Simulation summary

compound, method, remark, result
MgGa2 on InAs(001), r²SCAN, -, interfacial energy γ 0.11 J m-2
hexagonal boron nitride (0001)/gold(111), r2SCAN+rVV10, this method missed its lab check, out-of-plane static dielectric constant of the film material (bulk value) 3.34; bulk ε∞ of the film material along the surface normal 2.77
R-3m RbTbS2(10-14) on P21/c ZnAs2(010), r2SCAN+rVV10, -, ideal work of separation (W_sep) 0.33 J m-2; shortest film–substrate distance 3.08 Å; interface dipole -0.16 eV
AlGaN2(100) [wurtzite (11-20)]/tungsten trioxide (001), r2SCAN+rVV10, -, ideal work of separation (W_sep) 0.91 J m-2; shortest film–substrate distance 1.84 Å; interface dipole -0.27 eV
PrPt2(111)/iridium trifluoride (01-12), r2SCAN+rVV10, -, shortest film–substrate distance 2.37 Å; interface dipole -3.96 eV
YRh2 on a F-terminated diamond(001) substrate, r2SCAN with HSE06 band edges, this method failed its lab check, n-type SBH 0.85 eV; p-type SBH 4.45 eV
copper(110)/boron phosphide (110), r2SCAN+rVV10, -, shortest film–substrate distance 2.09 Å; interface dipole -0.90 eV
TiAl(101) on TeO2(100) (paratellurite structure), r2SCAN+rVV10, the interface didn't stay intact; this method failed its lab check, "separation work 4.40 J m-2; effective work of adhesion min(W_sep, 2γ_metal) 4.09 J m-2; contact angle 0 degrees"
holmium(10-10)/barium magnesium niobate (01-11), r2SCAN+rVV10, this method failed a lab check: work of separation, ideal work of separation (W_sep) 2.53 J m-2
C2/m Ni3Sn4(001) on Pm-3m Mg3NF3(100), r2SCAN+rVV10 with HSE06 band edges, this method failed a lab check: a barrier's change between two metals on one substrate, n-type SBH 2.53 eV; p-type SBH 2.95 eV
Mg2Cu on an AlGaN2(0001) substrate, r²SCAN, -, interfacial energy γ 0.21 J m-2
Hf5Ge3 on 3C-SiC(110), r2SCAN with HSE06 band edges, this method failed its lab check, n-type SBH 0.78 eV; p-type SBH 1.44 eV
I-42m Zr3GeO8(001) on Ibam Ba2ZnSb2(010), r2SCAN+rVV10, -, ideal work of separation (W_sep) 0.82 J m-2; shortest film–substrate distance 2.73 Å; interface dipole 1.20 eV
ErPt3 on an InGaP2(110) substrate, r2SCAN with HSE06 band edges, this method failed its lab check; 4f levels left out, n-type SBH 0.76 eV; p-type SBH 0.98 eV
Zr2InN(0001)/Al4SiC4(10-10), r2SCAN+rVV10, -, shortest film–substrate distance 2.38 Å; interface dipole 1.28 eV
P-3m1 Ta2C(10-10) on Fm-3m HoN(100), r2SCAN+rVV10 with HSE06 band edges, this method failed a lab check: a barrier's change between two metals on one substrate; 4f levels left out, n-type SBH -0.26 eV; p-type SBH 1.09 eV
germanium(110) covered by Sr3SiO(100), r2SCAN+rVV10 with HSE06 band edges, -, valence band lineup (Sr3SiO measured from Ge) 0.07 eV; conduction band lineup (Sr3SiO measured from Ge) 0.08 eV
ditantalum silicide on an AlGaN2(000-1) substrate, r2SCAN with HSE06 band edges, this method failed its lab check, n-type SBH 1.43 eV; p-type SBH 2.75 eV
Nb3Si2(110)/strontium titanate (110) interface, r2SCAN+rVV10 with HSE06 band edges, this method failed a lab check: a barrier's change between two metals on one substrate, n-type SBH 0.09 eV; p-type SBH 3.24 eV
P63/mmc Ti3Al(0001) on Fm-3m PaAs(100), r2SCAN+rVV10, -, ideal work of separation (W_sep) 2.89 J m-2; shortest film–substrate distance 2.49 Å; Φ(Ti3Al) − Φ(PaAs) 1.09 eV
amorphous Sr0.7Ti0.3O1.3 on Si, r2SCAN with hybrid band edges, a learned potential made the glass; this method failed its lab check, ΔEc (Sr0.7Ti0.3O1.3 minus Si) 1.476 eV; ΔEv (barrier for holes from Si into Sr0.7Ti0.3O1.3) 2.86 eV
Pm-3m ZrIr3(100) on Fm-3m MgS(100), r2SCAN+rVV10, this method failed a lab check: work of separation, ideal work of separation (W_sep) 1.98 J m-2
amorphous SiO2/largely crystalline HfO2 with an oxide layer whose cations are 50% Be and 50% Ce, r²SCAN, a learned potential made the glass, gate threshold voltage shift -0.338 V; thickness increase 2.031 Å; formation energy E_f per cation (crystalline oxide reference) 0.513 eV
nickel germanide on a c-BN(110) substrate, r2SCAN with HSE06 band edges, this method failed its lab check, n-type SBH 2.97 eV; p-type SBH 2.81 eV